{"compound": "the reaction Ir(CH2CHCH2)(CO)3(g) + 17/2 O3(g) → Ir(s) + 3 CO2(g) + 3 CO(g) + 17/2 O2(g) + 5/2 H2O(g)", "method": "r2SCAN+rVV10//rev-vdW-DF2", "remark": "this method missed its lab check, putting depositions too far uphill", "reaction energy (electronic) [eV]": -31.17, "reaction Gibbs energy at 200 °C with all gaseous species at partial pressures of 1 bar [eV]": -36.20, "reaction Gibbs energy at 300 °C with all gaseous species at partial pressures of 1 bar [eV]": -37.25, "reaction Gibbs energy at 400 °C with all gaseous species at partial pressures of 1 bar [eV]": -38.28}
{"compound": "reaction MoCp2Cl2(g) + 5/4 NH3(g) → Mo(s) + 7/4 CpH(g) + 5/4 HCN(g) + 2 HCl(g)", "method": "optB88-vdW//rev-vdW-DF2", "remark": "this method missed its lab check, putting depositions too far uphill", "reaction energy (electronic) [eV]": 3.71, "reaction Gibbs energy at 200 °C with all gaseous species at partial pressures of 1 bar [eV]": 1.18, "reaction Gibbs energy at 300 °C with all gaseous species at partial pressures of 1 bar [eV]": 0.73, "reaction Gibbs energy at 400 °C with all gaseous species at partial pressures of 1 bar [eV]": 0.29}
{"compound": "the reaction CoCp2(g) + 2 SiH3CH3(g) → CoSi2(s) + 6 C2H2(g) + 5 H2(g)", "method": "RPBE//rev-vdW-DF2", "remark": "this method missed its lab check, putting depositions too far uphill", "reaction energy (electronic) [eV]": 11.76, "reaction Gibbs energy at 200 °C with all gaseous species at partial pressures of 1 bar [eV]": 5.52, "reaction Gibbs energy at 300 °C with all gaseous species at partial pressures of 1 bar [eV]": 4.42, "reaction Gibbs energy at 400 °C with all gaseous species at partial pressures of 1 bar [eV]": 3.29}
{"compound": "the reaction Ni(acac)2(g) + 5 Al(CH3)3(g) + 2 H2(g) → NiAl3(s) + 2 AlH2(acac)(g) + 15 CH3(g)", "system": "acac: acetylacetonate", "method": "r2SCAN+rVV10//rev-vdW-DF2", "remark": "this method missed its lab check, putting depositions too far uphill", "reaction energy (electronic) [eV]": 20.10, "reaction Gibbs energy at 200 °C with all gaseous species at partial pressures of 1 bar [eV]": 12.96, "reaction Gibbs energy at 300 °C with all gaseous species at partial pressures of 1 bar [eV]": 11.73, "reaction Gibbs energy at 400 °C with all gaseous species at partial pressures of 1 bar [eV]": 10.53}
{"compound": "reaction TiCl4(g) + 1/2 H2(g) + NH3(g) → TiN(s) + 4 HCl(g)", "method": "r2SCAN+rVV10//rev-vdW-DF2", "remark": "this method missed its lab check, putting depositions too far uphill", "reaction energy (electronic) [eV]": 1.97, "reaction Gibbs energy at 200 °C with all gaseous species at partial pressures of 1 bar [eV]": 0.87, "reaction Gibbs energy at 300 °C with all gaseous species at partial pressures of 1 bar [eV]": 0.70, "reaction Gibbs energy at 400 °C with all gaseous species at partial pressures of 1 bar [eV]": 0.52}
{"compound": "reaction Ni(CH2CHCH2)Cp(g) + 8 H2O2(g) → Ni(s) + 8 CO2(g) + 13 H2(g)", "method": "RPBE//rev-vdW-DF2", "remark": "this method missed its lab check, putting depositions too far uphill", "reaction energy (electronic) [eV]": -22.41, "reaction Gibbs energy at 200 °C with all gaseous species at partial pressures of 1 bar [eV]": -31.34, "reaction Gibbs energy at 300 °C with all gaseous species at partial pressures of 1 bar [eV]": -32.70, "reaction Gibbs energy at 400 °C with all gaseous species at partial pressures of 1 bar [eV]": -34.08}
{"compound": "reaction Rh(hfac)(CO)2(g) + 7/4 O3(g) → Rh(s) + 5/4 CF4(g) + 23/4 CO(g) + 7/4 O2(g) + HF(g)", "system": "hfac: hexafluoroacetylacetonate", "method": "optB88-vdW//rev-vdW-DF2", "remark": "this method missed its lab check, putting depositions too far uphill", "reaction energy (electronic) [eV]": -1.93, "reaction Gibbs energy at 200 °C with all gaseous species at partial pressures of 1 bar [eV]": -7.48, "reaction Gibbs energy at 300 °C with all gaseous species at partial pressures of 1 bar [eV]": -8.54, "reaction Gibbs energy at 400 °C with all gaseous species at partial pressures of 1 bar [eV]": -9.59}
{"compound": "reaction MoO2Br2(g) + 1/2 H2(g) + NH3(g) → MoN(s) + Br2(g) + 2 H2O(g)", "method": "rev-vdW-DF2", "remark": "this method missed its lab check, putting depositions too far uphill", "reaction energy (electronic) [eV]": 1.22, "reaction Gibbs energy at 200 °C with all gaseous species at partial pressures of 1 bar [eV]": 1.06, "reaction Gibbs energy at 300 °C with all gaseous species at partial pressures of 1 bar [eV]": 1.02, "reaction Gibbs energy at 400 °C with all gaseous species at partial pressures of 1 bar [eV]": 0.98}
{"compound": "reaction Cu(hfac)2(g) + 21/8 O2(g) → Cu(s) + 5/2 CF4(g) + 7/4 CO2(g) + 23/4 CO(g) + 2 HF(g)", "system": "hfac: hexafluoroacetylacetonate", "method": "optB88-vdW//rev-vdW-DF2", "remark": "this method missed its lab check, putting depositions too far uphill", "reaction energy (electronic) [eV]": -7.91, "reaction Gibbs energy at 200 °C with all gaseous species at partial pressures of 1 bar [eV]": -14.66, "reaction Gibbs energy at 300 °C with all gaseous species at partial pressures of 1 bar [eV]": -15.95, "reaction Gibbs energy at 400 °C with all gaseous species at partial pressures of 1 bar [eV]": -17.23}
{"compound": "solid tungsten formation via WBr5(g) + 5/2 HCOOH(g) → W(s) + 5/2 CO2(g) + 5 HBr(g)", "method": "RPBE//rev-vdW-DF2", "remark": "this method missed its lab check, putting depositions too far uphill", "reaction energy (electronic) [eV]": 0.46, "reaction Gibbs energy at 200 °C with all gaseous species at partial pressures of 1 bar [eV]": -2.43, "reaction Gibbs energy at 300 °C with all gaseous species at partial pressures of 1 bar [eV]": -2.93, "reaction Gibbs energy at 400 °C with all gaseous species at partial pressures of 1 bar [eV]": -3.42}
{"compound": "reaction Ti(N(CH3)2)4(g) + 1/2 Si2H6(g) → TiSi(s) + 4 CH3NCH2(g) + 7/2 H2(g)", "method": "optB88-vdW//rev-vdW-DF2", "remark": "this method missed its lab check, putting depositions too far uphill", "reaction energy (electronic) [eV]": 5.08, "reaction Gibbs energy at 200 °C with all gaseous species at partial pressures of 1 bar [eV]": 0.55, "reaction Gibbs energy at 300 °C with all gaseous species at partial pressures of 1 bar [eV]": -0.24, "reaction Gibbs energy at 400 °C with all gaseous species at partial pressures of 1 bar [eV]": -1.04}
{"compound": "reaction Ti(N(CH3)2)3Cp(g) + 4 SiH3Cl(g) → TiSi2(s) + CpH(g) + 3 CH3NCH2(g) + 2 SiCl2(g) + 7 H2(g)", "method": "optB88-vdW//rev-vdW-DF2", "remark": "this method missed its lab check, putting depositions too far uphill", "reaction energy (electronic) [eV]": 7.03, "reaction Gibbs energy at 200 °C with all gaseous species at partial pressures of 1 bar [eV]": 1.18, "reaction Gibbs energy at 300 °C with all gaseous species at partial pressures of 1 bar [eV]": 0.12, "reaction Gibbs energy at 400 °C with all gaseous species at partial pressures of 1 bar [eV]": -0.94}
{"compound": "the reaction Mo(CO)6(g) + 8 SiHCl3(g) → MoSi2(s) + 6 SiCl4(g) + 6 CO(g) + 4 H2(g)", "method": "RPBE//rev-vdW-DF2", "remark": "this method missed its lab check, putting depositions too far uphill", "reaction energy (electronic) [eV]": 3.77, "reaction Gibbs energy at 200 °C with all gaseous species at partial pressures of 1 bar [eV]": -0.50, "reaction Gibbs energy at 300 °C with all gaseous species at partial pressures of 1 bar [eV]": -1.29, "reaction Gibbs energy at 400 °C with all gaseous species at partial pressures of 1 bar [eV]": -2.08}
{"compound": "the reaction Zr(CH3O)(MeCp)2(CH3)(g) + 2 SiH4(g) → ZrSi2(s) + 2 cyclo[C(CH2)CHCHCHCH](g) + 1/2 C2H2(g) + CO(g) + 15/2 H2(g)", "method": "rev-vdW-DF2", "remark": "this method missed its lab check, putting depositions too far uphill", "reaction energy (electronic) [eV]": 7.06, "reaction Gibbs energy at 200 °C with all gaseous species at partial pressures of 1 bar [eV]": 1.20, "reaction Gibbs energy at 300 °C with all gaseous species at partial pressures of 1 bar [eV]": 0.19, "reaction Gibbs energy at 400 °C with all gaseous species at partial pressures of 1 bar [eV]": -0.83}
{"compound": "reaction 8/3 CoAl(s) + Co(tmeda)Cl2(g) → 2/3 AlCl3(s) + 2 AlN(s) + 11/3 Co(s) + 2 C(s) + 4 CH4(g)", "system": "tmeda: tetramethylethylenediamine", "method": "optB88-vdW//rev-vdW-DF2", "remark": "this method missed its lab check, putting depositions too far uphill", "reaction energy (electronic) [eV]": -7.86, "reaction Gibbs energy at 200 °C with all gaseous species at partial pressures of 1 bar [eV]": -9.95, "reaction Gibbs energy at 300 °C with all gaseous species at partial pressures of 1 bar [eV]": -10.30, "reaction Gibbs energy at 400 °C with all gaseous species at partial pressures of 1 bar [eV]": -10.64}
{"compound": "the reaction Ni(CH2CHCH2)Cp(g) + 3 Al(CH3)3(g) → NiAl(s) + Al(CH3)2Cp(g) + Al(CH2CHCH2)(CH3)2(g) + 5 CH3(g)", "method": "RPBE//rev-vdW-DF2", "remark": "this method missed its lab check, putting depositions too far uphill", "reaction energy (electronic) [eV]": 6.48, "reaction Gibbs energy at 200 °C with all gaseous species at partial pressures of 1 bar [eV]": 4.22, "reaction Gibbs energy at 300 °C with all gaseous species at partial pressures of 1 bar [eV]": 3.82, "reaction Gibbs energy at 400 °C with all gaseous species at partial pressures of 1 bar [eV]": 3.43}
{"compound": "the reaction 7.17 W(s) + W(CO)6(g) → 0.1277 W17O47(s) + 6 WC(s)", "method": "optB88-vdW//rev-vdW-DF2", "remark": "this method missed its lab check, putting depositions too far uphill", "reaction energy (electronic) [eV]": -12.39, "reaction Gibbs energy at 200 °C with all gaseous species at partial pressures of 1 bar [eV]": -10.59, "reaction Gibbs energy at 300 °C with all gaseous species at partial pressures of 1 bar [eV]": -10.18, "reaction Gibbs energy at 400 °C with all gaseous species at partial pressures of 1 bar [eV]": -9.76}
{"compound": "reaction Co(tmeda)Cl2(g) + 2/7 (CH3)2NNH2(g) → Co(s) + 6/7 tmeda(g) + 1/7 CH3N(CH3)CHCHN(CH3)CH3(g) + 4/7 HCN(g) + 2 HCl(g)", "system": "tmeda: tetramethylethylenediamine", "method": "r2SCAN+rVV10//rev-vdW-DF2", "remark": "this method missed its lab check, putting depositions too far uphill", "reaction energy (electronic) [eV]": 2.63, "reaction Gibbs energy at 200 °C with all gaseous species at partial pressures of 1 bar [eV]": 0.75, "reaction Gibbs energy at 300 °C with all gaseous species at partial pressures of 1 bar [eV]": 0.43, "reaction Gibbs energy at 400 °C with all gaseous species at partial pressures of 1 bar [eV]": 0.10}
{"compound": "reaction Cu(hfac)2(g) + 4 Al(CH3)3(g) → CuAl2(s) + 2 Al(hfac)(CH3)2(g) + 8/3 CH3CCH(g) + 20/3 H2(g)", "system": "hfac: hexafluoroacetylacetonate", "method": "r2SCAN+rVV10//rev-vdW-DF2", "remark": "this method missed its lab check, putting depositions too far uphill", "reaction energy (electronic) [eV]": 2.98, "reaction Gibbs energy at 200 °C with all gaseous species at partial pressures of 1 bar [eV]": -1.11, "reaction Gibbs energy at 300 °C with all gaseous species at partial pressures of 1 bar [eV]": -1.74, "reaction Gibbs energy at 400 °C with all gaseous species at partial pressures of 1 bar [eV]": -2.39}
{"compound": "reaction HfCl4(g) + 5/2 Si2Cl6(g) + 3/2 H2(g) → HfSi(s) + 4 SiCl4(g) + 3 HCl(g)", "method": "RPBE//rev-vdW-DF2", "remark": "this method missed its lab check, putting depositions too far uphill", "reaction energy (electronic) [eV]": 3.01, "reaction Gibbs energy at 200 °C with all gaseous species at partial pressures of 1 bar [eV]": 1.91, "reaction Gibbs energy at 300 °C with all gaseous species at partial pressures of 1 bar [eV]": 1.69, "reaction Gibbs energy at 400 °C with all gaseous species at partial pressures of 1 bar [eV]": 1.48}
{"compound": "overall reaction Pt(CH3)2(CO)2(g) + 2 H2O(g) → Pt(s) + 4 CO(g) + 5 H2(g)", "method": "r2SCAN+rVV10//rev-vdW-DF2", "remark": "this method missed its lab check, putting depositions too far uphill", "reaction energy (electronic) [eV]": 5.28, "reaction Gibbs energy at 200 °C with all gaseous species at partial pressures of 1 bar [eV]": 0.68, "reaction Gibbs energy at 300 °C with all gaseous species at partial pressures of 1 bar [eV]": -0.05, "reaction Gibbs energy at 400 °C with all gaseous species at partial pressures of 1 bar [eV]": -0.79}
{"compound": "reaction 5 Ti(CH3)Cl3(g) + 18 SiH3N(CH3)2(g) → Ti5Si3(s) + 18 CH3NCH2(g) + 15 SiH3Cl(g) + 11 H2(g) + 5 CH4(g)", "method": "r2SCAN+rVV10//rev-vdW-DF2", "remark": "this method missed its lab check, putting depositions too far uphill", "reaction energy (electronic) [eV]": 26.19, "reaction Gibbs energy at 200 °C with all gaseous species at partial pressures of 1 bar [eV]": 7.30, "reaction Gibbs energy at 300 °C with all gaseous species at partial pressures of 1 bar [eV]": 4.00, "reaction Gibbs energy at 400 °C with all gaseous species at partial pressures of 1 bar [eV]": 0.67}
{"compound": "the reaction 2 Ni(EtCp)2(g) + 9/2 [AlH(CH3)2]2(g) → Ni2Al3(s) + 6 Al(CH3)3(g) + 4 cyclo[C(CHCH3)CHCHCHCH](g) + 13/2 H2(g)", "method": "r2SCAN+rVV10//rev-vdW-DF2", "remark": "this method missed its lab check, putting depositions too far uphill", "reaction energy (electronic) [eV]": 4.29, "reaction Gibbs energy at 200 °C with all gaseous species at partial pressures of 1 bar [eV]": -3.37, "reaction Gibbs energy at 300 °C with all gaseous species at partial pressures of 1 bar [eV]": -4.77, "reaction Gibbs energy at 400 °C with all gaseous species at partial pressures of 1 bar [eV]": -6.17}
{"compound": "reaction 3 RhCl(PF3)2(g) + 11/4 Si2H6(g) → Rh3Si4(s) + 6 PF3(g) + 3/2 SiCl2(g) + 33/4 H2(g)", "method": "r2SCAN+rVV10//rev-vdW-DF2", "remark": "this method missed its lab check, putting depositions too far uphill", "reaction energy (electronic) [eV]": -5.03, "reaction Gibbs energy at 200 °C with all gaseous species at partial pressures of 1 bar [eV]": -11.40, "reaction Gibbs energy at 300 °C with all gaseous species at partial pressures of 1 bar [eV]": -12.57, "reaction Gibbs energy at 400 °C with all gaseous species at partial pressures of 1 bar [eV]": -13.74}